Task: estimate the WC result for the neutral In_P defect (next to 3 Ga and 1 In) in trigonal GaInP2 [P3m1] (vs. pure elements, 36 atoms/cell) (remark: doubtful: it includes the strain energy of another functional's geometry).
Answer: defect formation energy 2.38 eV

Q: What does LDA give for the neutral Va_Se defect (site 2 of 6) in monoclinic In8SSe6Te [Cm] (vs. pure elements, 32 atoms/cell) (remark: doubtful: it includes the strain energy of another functional's geometry)?
A: The defect formation energy is 2.59 eV.

Task: estimate the PET-OMAD-S (machine-learned potential) result for a neutral Nb vacancy in a sheet of NbSe2 (36-atom cell, Se-rich).
Answer: defect formation energy 2.42 eV

Task: estimate the PET-OMat-S (machine-learned potential) result for the neutral Va_Si defect (site 6 of 13) in rhombohedral GeSi13 [R3m] (42-atom supercell, Si-rich conditions).
Answer: defect formation energy 3.59 eV

Task: estimate the PBEsol result for the neutral Va_In defect in orthorhombic InN4Sc3 [Pmmm] (vs. pure elements, 32 atoms/cell) (remark: doubtful: it includes the strain energy of another functional's geometry).
Answer: defect formation energy 4.60 eV

Task: estimate the PET-OMAD-S (machine-learned potential) result for the neutral Zr_Al defect in orthorhombic Al3Zr4 [Cmmm] (28-atom supercell, Al-rich conditions).
Answer: defect formation energy 2.60 eV

Q: What does RPBE give for the neutral Va_Zr defect in cubic zirconium carbide (32-atom supercell, C-rich conditions) (remark: doubtful: it includes the strain energy of another functional's geometry)?
A: The defect formation energy is 6.89 eV.

Task: estimate the r2SCAN result for a neutral C vacancy in Ti2CN [P-1] (32-atom cell, from the pure elements) (remark: doubtful: it includes the strain energy of another functional's geometry).
Answer: defect formation energy 1.05 eV

Task: estimate the MACE-MPA-0 (machine-learned potential) result for the neutral Ge_Mg defect (next to 1 Ge and 2 Si) in orthorhombic Ba4GeIn2Mg2Si3 [Fmm2] (vs. pure elements, 24 atoms/cell).
Answer: defect formation energy -0.14 eV

Task: estimate the PET-OMat-S (machine-learned potential) result for a neutral Ce-on-Mn antisite in Mn2CeGe2 [I4/mmm, #139] (supercell size: 25 atoms, reference: pure elements).
Answer: defect formation energy 1.96 eV

Task: estimate the PBE result for the neutral Al_i defect in rhombohedral AlInMgO4 [R3m] (vs. pure elements, 28 atoms/cell).
Answer: defect formation energy 3.40 eV

Q: What does RPBE+D3 give for the neutral Va_Sb defect in trigonal As3Ga4Sb [P3m1] (vs. pure elements, 32 atoms/cell) (remark: doubtful: it includes the strain energy of another functional's geometry)?
A: The defect formation energy is 1.97 eV.